Simulation summary

Compound & Symmetry & Theory & Remark & Result & expt. \\
\hline
NaHfO(PO$_{4}$) & C2/c, #15 & hybrid DFT (HSE06) & - & theoretical smallest valence-to-conduction band separation at the same k-point 6.41 eV; theoretical fundamental gap including spin–orbit effects 6.37 eV; theoretical minimum direct band gap with spin-orbit coupling 6.39 eV & - \\
half-Heusler ZrIrAs & F-43m & hybrid DFT (HSE06) & - & theoretical smallest valence-to-conduction band separation at the same k-point 1.06 eV; theoretical fundamental gap including spin–orbit effects 0.87 eV; theoretical minimum direct band gap with spin-orbit coupling 0.87 eV & - \\
Cs$_{2}$TlMoBr$_{6}$ & Fm$\bar{3}$m, #225 & hybrid DFT (HSE06) & - & theoretical smallest valence-to-conduction band separation at the same k-point 3.38 eV & - \\
spinel Sn3N4 & Fd-3m & hybrid DFT (HSE06) & - & theoretical smallest valence-to-conduction band separation at the same k-point 1.64 eV; theoretical fundamental gap including spin–orbit effects 1.64 eV; theoretical minimum direct band gap with spin-orbit coupling 1.64 eV & band gap = 1.55 eV (γ, spinel), band gap = 1.6 eV (γ, spinel, direct, approximate) \\
hexagonal terbium hydroxide & - & DFT (r2SCAN) & 4f levels left out & theoretical smallest valence-to-conduction band separation at the same k-point 4.35 eV & - \\
YZrIrO$_{6}$ & P$\bar{3}$1c, #163 & hybrid DFT (HSE06) & - & theoretical smallest valence-to-conduction band separation at the same k-point 1.58 eV & - \\
Ag$_{3}$PdBr$_{7}$ & Cm, #8 & hybrid DFT (HSE06) & - & theoretical smallest valence-to-conduction band separation at the same k-point 1.10 eV; theoretical fundamental gap including spin–orbit effects 0.80 eV & - \\
TlCuInF$_{6}$ & Imma, #74 & r2SCAN+U & - & theoretical smallest valence-to-conduction band separation at the same k-point 2.89 eV; theoretical fundamental gap including spin–orbit effects 2.80 eV & - \\